Compound  Method  Remark  Rate per path of hopping in the easiest direction (250 °C) [s⁻¹]  Rate per path of hopping in the easiest direction (400 °C) [s⁻¹]
single Al adatom on graphene under 1.5% of biaxial tension  transition-state theory on r2SCAN+rVV10  this method missed its lab check on barriers; only a scale, as the barrier is under 3 kT  2.2e+11  3.7e+11